First-principles data

PBEsol predicts that RuNiGe4 [R-3m] has an a-axis lattice constant of 4.054 Å, a cell length c of 20.14 Å, a calculated density of 7.827 g/cm^3, a mean nearest-neighbour (NN) spacing of 2.468 Å and a minimum interatomic distance of 2.446 Å. PBEsol predicts that the (010) surface of RbAgHfTe3 [P21/m] (6.3 Å thick) has a mean nearest-neighbour (NN) spacing of 2.870 Å, a vertical distance between the film's topmost and bottommost nuclei of 5.659 Å and a minimum interatomic distance of 2.666 Å.